First-principles data

At the r2SCAN level, Ga₃Mn₄V (P4/mmm, No. 123) shows a normalized volume derivative of the magnetic moment, (V/M)(dM/dV) of 0.85 and a K of 92.6 GPa.

According to r²SCAN+U, VSnO₂ (C2/m, No. 12) has a DOS at the Fermi level of 0.12 per eV per atom.

At the r2SCAN level, Ti₂AmO₆ (C2/m, No. 12) shows a per-atom electron population of the occupied Am(6d) states of 1.2, a normalized first moment of the occupied Am 6d projected density of states about the VBM of -3.77 eV, a per-atom electron population of the occupied Am(5f) states of 5.9, a normalized first moment of the occupied Am 5f projected density of states about the VBM of -1.10 eV, a per-atom electron population of the occupied Ti(3d) states of 1.9 and a normalized first moment of the occupied Ti 3d projected density of states about the VBM of -3.79 eV.

At the r²SCAN shifted to the HSE06 gap level, CuPdSbS3 (P212121) shows a calculated absorption threshold measured from the band-gap energy of 0.20 eV, an absorption threshold for vertical transitions at α = 10 μm⁻¹ of 1.66 eV, a coefficient of direct absorption for 589 nm light of 31 per μm and an ideal PCE at 0.5 μm absorber thickness (direct transitions only) of 28.3 %.

According to r2SCAN, AlGa₂AgSc₄ (R-3m, No. 166) has a per-atom electron population of the occupied Sc(3d) states of 1.9, a centroid of the occupied Sc 3d PDOS (EF = 0) of -1.87 eV, a per-atom electron population of the occupied Ag(4d) states of 9.7, a centroid of the occupied Ag 4d PDOS (EF = 0) of -5.43 eV, a per-atom electron population of the occupied Ga(4s) states of 1.3 and a centroid of the occupied Ga 4s PDOS (EF = 0) of -6.70 eV.

At the r2SCAN level, AlTh₃C₃ (P4/mmm, No. 123) shows a 6d-projected local density of states at the Fermi level per eV per thorium atom of 0.24, a 5f-projected local density of states at the Fermi level per eV per thorium atom of 0.16, a 3p-projected local density of states at the Fermi level per eV per aluminum atom of 0.23 and a 2p-projected local density of states at the Fermi level per eV per carbon atom of 0.17.

At the r²SCAN shifted to the HSE06 gap level, AgPO₃ (P2₁/c, No. 14) shows a zero-frequency electronic refractive index of 1.74, an ion-clamped dielectric constant of 3.04, a RI at 589 nm of 1.76, a long-wavelength birefringence of 0.055, a birefringence Δn at 589 nm of 0.059 and an Abbe number of 50.

According to r2SCAN, AuSb₂P (Pmm2, No. 25) has a reflectance dip wavelength of 540 nm and a dip reflectivity R_dip of 66 %.